[Slack's formula on r2SCAN+U's elastic constants] tetragonal BaSrCu₂O₄ [P4/mmm]: κ_lat at 300 K from Slack's equation = 13.4 W/(m K)